DFT results

When a neutral molybdenum-site vacancy (V$_{Mo}$) (site 1 of 2) in hexagonal molybdenum phosphide (MoP) (space group P6$_{3}$/mmc) (32-atom cell, Mo-rich) is calculated with LAK (remark: doubtful: it includes the strain energy of another functional's geometry), the defect formation energy is 2.6 eV.
We ran SevenNet-l3i5 (machine-learned potential) on neutral oxygen at an interstitial site (O$_{i}$) in β-zirconium monosilicide (space group Cmcm) (24-atom cell, Zr-rich) and found that its defect formation energy is -2.2 eV.
When a neutral zirconium-site vacancy (V$_{Zr}$) in orthorhombic zirconium silicon sulfide (ZrSiS) (space group Cmme) (under +1.6% of biaxial strain in the (110) plane, 24-atom cell, from the pure elements) is calculated with LDA (remark: doubtful: it includes the strain energy of another functional's geometry), the defect formation energy is 5.0 eV.
We ran PBE+D3(BJ) on a neutral S vacancy (site 7 of 7) in W4S7Te (space group P3m1) (36-atom cell, from the pure elements) and found that its defect formation energy is 3.6 eV.
We ran revPBE+D3(BJ) on neutral hydrogen at an interstitial site (H$_{i}$) in zinc blende beryllium selenide (space group F$\bar{4}$3m) (54-atom cell, Se-rich) (remark: doubtful: it includes the strain energy of another functional's geometry) and found that its defect formation energy is 2.6 eV.
We ran PBEsol on a neutral arsenic-site vacancy (V$_{As}$) in trigonal Al$_{3}$P$_{2}$As (space group P3m1) (24-atom cell, from the pure elements) (remark: doubtful: it includes the strain energy of another functional's geometry) and found that its defect formation energy is 3.5 eV.
We ran revTPSS on a neutral tin antisite on the hafnium site (Sn$_{Hf}$) in trigonal HfSnS$_{4}$ (space group P$\bar{3}$m1) (24-atom cell, from the pure elements) (remark: doubtful: it includes the strain energy of another functional's geometry) and found that its defect formation energy is 3.9 eV.
When a neutral aluminum-site vacancy (V$_{Al}$) (site 2 of 4) in rhombohedral Al$_{4}$HfZrC$_{5}$ (space group R3m) (33-atom cell, from the pure elements) is calculated with SevenNet-0 (machine-learned potential), the defect formation energy is 4.6 eV.
When a neutral gallium antisite on the phosphorus site (Ga$_{P}$) (site 2 of 4) in triclinic GaAl$_{3}$P$_{4}$ (space group P1) (32-atom cell, from the pure elements) is calculated with LDA (remark: doubtful: it includes the strain energy of another functional's geometry), the defect formation energy is 3.5 eV.
We ran PBEsol on a neutral aluminum antisite on the manganese site (Al$_{Mn}$) in Cu2Sb-type manganese aluminum germanide (24-atom cell, from the pure elements) and found that its defect formation energy is 0.9 eV.
When a neutral niobium-site vacancy (V$_{Nb}$) in tetragonal HfNbC$_{2}$ (space group P4/mmm) (32-atom cell, from the pure elements) is calculated with PBEsol, the defect formation energy is 6.5 eV.
When a neutral Ge vacancy in Ti2Pt2GeSi (space group R3m) (24-atom cell, from the pure elements) is calculated with PBE (remark: doubtful: it includes the strain energy of another functional's geometry), the defect formation energy is 3.6 eV.
When a neutral germanium self-interstitial (Ge$_{i}$) in triclinic Ge$_{3}$Si (space group P$\bar{1}$) (32-atom cell, Ge-rich) is calculated with r²SCAN+D3(BJ) (remark: doubtful: it includes the strain energy of another functional's geometry), the defect formation energy is 4.5 eV.
We ran PBE+D4 on a neutral Se vacancy in AgSe (space group F-43m) (32-atom cell, Se-rich) and found that its defect formation energy is 0.5 eV.
When a neutral molybdenum antisite on the silicon site (Mo$_{Si}$) (site 7 of 7) in rhombohedral MoCoNi$_{3}$Si$_{7}$ (space group R3m) (36-atom cell, from the pure elements) is calculated with r2SCAN, the defect formation energy is 1.3 eV.
When a neutral titanium antisite on the lead site (Ti$_{Pb}$) in orthorhombic PZT 50/50 (Pb$_{2}$ZrTiO$_{6}$) (space group Pmm2) (30-atom cell, from the pure elements) is calculated with r2SCAN (remark: doubtful: it includes the strain energy of another functional's geometry), the defect formation energy is -1.4 eV.
We ran PBE on a neutral silicon-site vacancy (V$_{Si}$) (site 2 of 9) in monoclinic GeSi$_{9}$ (space group Cm) (30-atom cell, Si-rich) (remark: doubtful: it includes the strain energy of another functional's geometry) and found that its defect formation energy is 3.6 eV.
We ran PET-MAD-S 1.6 (machine-learned potential) on a neutral Al-on-In antisite (site 1 of 2) in In2GaAlN4 (space group I-4) (32-atom cell, from the pure elements) and found that its defect formation energy is -2.5 eV.
When a neutral Li interstitial in Ga3PO7 (space group R3m) (33-atom cell, from the pure elements) is calculated with SCAN (remark: doubtful: it includes the strain energy of another functional's geometry), the defect formation energy is 0.9 eV.
When a neutral chromium-site vacancy (V$_{Cr}$) in orthorhombic CrMoN$_{2}$ (space group Pmm2) (32-atom cell, from the pure elements) is calculated with WC (remark: doubtful: it includes the strain energy of another functional's geometry), the defect formation energy is 1.0 eV.
We ran PBEsol on a neutral Zr vacancy in Zr2N (space group P42/mnm) (24-atom cell, N-rich) and found that its defect formation energy is 2.1 eV.
We ran PET-OMat-S (machine-learned potential) on a neutral tin-site vacancy (V$_{Sn}$) in orthorhombic SnSi$_{3}$ (space group Pmma) (32-atom cell, Si-rich) and found that its defect formation energy is 1.0 eV.
We ran r2SCAN on a neutral tin-site vacancy (V$_{Sn}$) in tetragonal stannous tungstate (SnWO$_{4}$) (space group I4$_{1}$md) (24-atom cell, from the pure elements) and found that its defect formation energy is -0.4 eV.
We ran r²SCAN+SOC on a neutral phosphorus antisite on the arsenic site (P$_{As}$) (site 2 of 3) in monoclinic Al$_{5}$GaNP$_{2}$As$_{3}$ (space group Cm) (36-atom cell, from the pure elements) (remark: doubtful: it includes the strain energy of another functional's geometry) and found that its defect formation energy is -0.3 eV.
When a neutral Al-on-Y antisite in YAlO3 (space group Imma) (40-atom cell, from the pure elements) is calculated with PBE (remark: doubtful: it includes the strain energy of another functional's geometry), the defect formation energy is 3.4 eV.
We ran PET-OMAD-S (machine-learned potential) on a neutral sulfur-site vacancy (V$_{S}$) (site 1 of 3) in trigonal Nb$_{2}$S$_{3}$Se (space group P3m1) (24-atom cell, from the pure elements) (remark: doubtful: it includes the strain energy of another functional's geometry) and found that its defect formation energy is 2.8 eV.
When a neutral H interstitial in Hf2NbN3 (space group Immm) (30-atom cell, from the pure elements) is calculated with LDA (remark: doubtful: it includes the strain energy of another functional's geometry), the defect formation energy is 1.2 eV.
We ran r²SCAN+rVV10 on a neutral silicon self-interstitial (Si$_{i}$) in monoclinic CoPt$_{3}$Si$_{4}$ (space group Pm) (32-atom cell, from the pure elements) (remark: doubtful: it includes the strain energy of another functional's geometry) and found that its defect formation energy is 2.9 eV.
We ran SevenNet-l3i5+D3(BJ) (machine-learned potential) on a neutral arsenic-site vacancy (V$_{As}$) (next to 1 Al and 3 Ga) in CuPt-ordered GaAlAs$_{2}$ (28-atom cell, from the pure elements) and found that its defect formation energy is 3.0 eV.
We ran PBE on a neutral tellurium antisite on the selenium site (Te$_{Se}$) (next to 4 Be) in monoclinic Be$_{2}$Zn$_{3}$Se$_{2}$Te$_{3}$ (space group Cm) (30-atom cell, from the pure elements) and found that its defect formation energy is 0.4 eV.
We ran PBEsol on a neutral nickel-site vacancy (V$_{Ni}$) in Ni$_{3}$In$_{2}$S$_{2}$ shandite (28-atom cell, from the pure elements) (remark: doubtful: it includes the strain energy of another functional's geometry) and found that its defect formation energy is 1.0 eV.
When a neutral Hf vacancy in C15 HfZn2 (space group Fd-3m) (24-atom cell, Hf-rich) is calculated with PET-MAD-S 1.6 (machine-learned potential), the defect formation energy is 2.1 eV.